DFT results

| formula | symmetry | functional | unit-cell parameter a [Å] | lattice constant b [Å] | c-axis length [Å] | ρ [g/cm3] | average distance from each atom to its closest neighbor [Å] | angle between the a and c axes of the conventional cell [degrees] |
|---|---|---|---|---|---|---|---|---|
| In3Ga5C6 | Pm | r²SCAN | 6.307 | 3.465 | 9.612 | 6.253 | 2.042 | 104.7 |